Calculated properties

polar orthorhombic (Pca21) HfO2 with Nd on 6.25% of the cation sites and compensating vacancies on 1.56% of the O sites, (001) film at 0% biaxial strain, one quasi-random Hf30Nd2O63 cell, uniform polarization reversal with oxygen crossing the cation planes, through Pbcm by r²SCAN+rVV10 (remark: 4f levels left out) -> V/N<sub>cation</sub> at the transition state 33.04 Å³, calculated electronic band gap (at the transition state) 3.88 eV
polar orthorhombic HfO<sub>2</sub> (space group 29) with cation-site La at 6.25% and compensating O vacancies on 1.56% of the O sublattice, Hf<sub>30</sub>La<sub>2</sub>O<sub>63</sub> SQS (one configuration), (001) film strained biaxially by 0%, collective polarization reversal, o-t-o path by r²SCAN+rVV10 (remark: the tetragonal structure is distorted) -> V/N<sub>cation</sub> at the transition state 33.91 Å³, calculated electronic band gap (at the transition state) 4.10 eV
O-deficient antipolar orthorhombic (Pbca) ZrO<sub>2</sub> with 3.12% of the O sites vacant, uncompensated, pseudomorphic to the polar phase's (111) plane biaxially strained by -2%, adopting its own minimum-energy orientation, Zr<sub>32</sub>O<sub>62</sub> cell by r²SCAN+rVV10 -> volume/cation 32.81 Å³, average in-plane normal stress, (σ<sub>1</sub> + σ<sub>2</sub>)/2, tension positive -7.4 GPa
polar orthorhombic Hf<sub>0.5</sub>Zr<sub>0.5</sub>O<sub>2</sub> (space group 29) with cation-site Ba at 6.25% and compensating O vacancies on 3.12% of the O sublattice, (001) film with ε<sub>xx</sub> = ε<sub>yy</sub> = 0% in the film plane, one Hf<sub>15</sub>Zr<sub>15</sub>Ba<sub>2</sub>O<sub>62</sub> SQS supercell, homogeneous reversal via space group Pbcm, O atoms traversing the cation planes by r²SCAN+rVV10 -> V/N<sub>cation</sub> at the transition state 33.67 Å³, calculated electronic band gap (at the transition state) 4.06 eV
layered hexagonal AlN co-doped with 16.7 cat% Ca and 16.7 cat% Hf, held flat, in-plane cell vectors of the wurtzite phase's (0001) plane scaled by +3% biaxial strain, one special quasi-random Al<sub>32</sub>Ca<sub>8</sub>Hf<sub>8</sub>N<sub>48</sub> cell by r²SCAN+rVV10 -> volume/cation 22.45 Å³, c/a axial ratio 1.322, average in-plane normal stress, (σ<sub>1</sub> + σ<sub>2</sub>)/2, tension positive -8.7 GPa
polar orthorhombic HfO<sub>2</sub> (space group 29) with cation-site La at 12.5% and compensating O vacancies on 3.12% of the O sublattice, coherent with the (111) plane of the polar phase at 0% biaxial strain, in its own most stable orientation, one SQS supercell (Hf<sub>28</sub>La<sub>4</sub>O<sub>62</sub>) by r²SCAN+rVV10 -> volume/cation 34.52 Å³, average in-plane normal stress, (σ<sub>1</sub> + σ<sub>2</sub>)/2, tension positive 0.2 GPa
wurtzite GaN with 16.7% Ca and 16.7% Si on the cation sublattice, (0001)-oriented film at 0% biaxial strain, single Ga<sub>32</sub>Ca<sub>8</sub>Si<sub>8</sub>N<sub>48</sub> special quasirandom structure by r²SCAN+rVV10 -> volume/cation 23.56 Å³, c/a axial ratio 1.610, mean u parameter 0.3803, average in-plane normal stress, (σ<sub>1</sub> + σ<sub>2</sub>)/2, tension positive 0.0 GPa
polar orthorhombic (Pca21) Hf0.5Zr0.5O2 with La on 6.25% of the cation sites and Ta on 6.25% of the cation sites, (001) film at 0% biaxial strain, one quasi-random Hf14Zr14La2Ta2O64 cell, uniform polarization reversal with oxygen crossing the cation planes, through Pbcm by r²SCAN+rVV10 -> V/N<sub>cation</sub> at the transition state 33.47 Å³, calculated electronic band gap (at the transition state) 4.12 eV